DFT results

Task: estimate the rev-vdW-DF2 result for MoOF4* → MoF4* + O* on Mo(110) precovered with 10.7 H/nm² (1.12 nm² cell).
Answer: d_TS(Mo-O), breaking bond 2.96 Å, imaginary frequency of the transition state (magnitude, rigid slab) 117 cm⁻¹, q_Bader(ads) at the TS -2.04 e and zero-point energy contribution to the forward activation barrier -0.03 eV